Simulation summary

[r2SCAN+rVV10] CaNiSi (space group P4/nmm): average volume per atom = 18 Å^3/atom
[PBE] Ni₂Hf₃Ta₂O₁₃ (space group Pm): largest atomic magnetic moment = 0.40 Bohr magnetons, volume magnetization μ_0M = 0.00 T, absolute DOS spin polarization at E_F = 5 %, lowest energy among non-FM spin configurations, referenced to FM = -4 meV per magnetic atom
[r2SCAN+rVV10] FeIn₂O₅H (space group C2/c): net magnetic moment μ = 0.0 μ_B/atom
[PBE] ScNiBN (space group P4/nmm): net magnetic moment μ = 0.0 μ_B/atom
[r2SCAN+rVV10] Ba₂Bi (space group I4/mmm): net magnetic moment μ = 0.0 μ_B/atom
[PBEsol+DMFT at 600 K with a fixed double counting, paramagnetic] Li2MoFeAs2 (space group P-4m2), double counting: fixed, kelvin: 600: paramagnetic DMFT band gap = 0.0 eV, max. long-lived local moment m_z (DMFT, PM phase) = 1.8 Bohr magnetons, largest instantaneous local magnetic moment along one axis from DMFT = 2.34 Bohr magnetons
[PBE] ErPt₂Si (space group Pnma): heat of formation = -1.2 eV atom⁻¹
[r²SCAN] lanthanum dialuminide (space group P6/mmm): net magnetic moment μ = 0.0 μ_B/atom
[r²SCAN] HgSe (space group P43): net magnetic moment μ = 0.0 μ_B/atom
[r²SCAN] LiLuMgAu (space group F4̄3m): calculated E_gap = 0.0 eV
[HSE06] CsRhF4 (space group C2/c): calculated minimum direct band gap = 2.70 eV
[r²SCAN] LuMnSn (space group P4/nmm): calculated E_gap = 0.0 eV